## reaction Rh(C2H4)2(acac)* → Rh(C2H4)2* + acac* on Rh(111) precovered with 15.9 Zn per nm², 1.57 nm² cell, acac: acetylacetonate
rev-vdW-DF2 results
remark: DFT didn't follow the whole path
length of the breaking Rh-O bond in the transition state: 2.23 angstrom
transition-state imaginary-mode wavenumber with immobile slab atoms, sign dropped: 97 cm⁻¹
net Bader charge of the adsorbate at the transition state: -0.98 e
zero-point energy correction to the forward activation energy: -0.11 eV